Simulation summary

Q: What does rev-vdW-DF2//r2SCAN+rVV10 give for Cl$_{2}$ adsorbed on Si$_{0.5}$Ge$_{0.5}$(100) terminated by OH at every dimer Si and H at every dimer Ge, on alternating sides of the row (molecular adsorption, coverage 0.82 nm⁻²) (remark: not checked against measurements; one random arrangement of the alloy; at best metastable, as a reacted form is lower in r2SCAN+rVV10)?
A: The adsorption energy, negative when adsorption is favourable is -0.41 eV.

Task: estimate the RPBE//rev-vdW-DF2 result for SiH$_{2}$I$_{2}$(ads) on NbSi$_{2}$(10$\bar{1}$2) (Si-term., 3.9 N(CH$_{3}$)$_{2}$/nm² preadsorbed) (surface cell area 1.53 nm²) (remark: the same calculation in rev-vdW-DF2 missed its lab check on clean surfaces; an adsorbed state may be short-lived; it may split as it lands).
Answer: surface binding energy of the adsorbate, E$_{b}$ (negative if bound) 0.41 eV

Q: What does optB88-vdW//rev-vdW-DF2 give for Si$_{3}$H$_{8}$ adsorbed on Si-terminated CoSi$_{2}$(111) precovered with 5.4 Co per nm² (surface cell area 1.12 nm²) (remark: the same calculation in rev-vdW-DF2 missed its lab check on clean surfaces; a pose with a barely broken bond is lower; an adsorbed state may be short-lived; it may split as it lands)?
A: The surface binding energy of the adsorbate, E$_{b}$ (negative if bound) is -2.90 eV.

Task: estimate the r2SCAN+rVV10//rev-vdW-DF2 result for SiH$_{4}$ adsorbed on (100)-oriented, Co/Si-terminated CoSi after prior adsorption of 3.4 CO per nm² (surface cell area 1.17 nm²) (remark: the same calculation in rev-vdW-DF2 missed its lab check on clean surfaces; it may split as it lands; the slab's lower magnetic state isn't used).
Answer: surface binding energy of the adsorbate, E$_{b}$ (negative if bound) -1.51 eV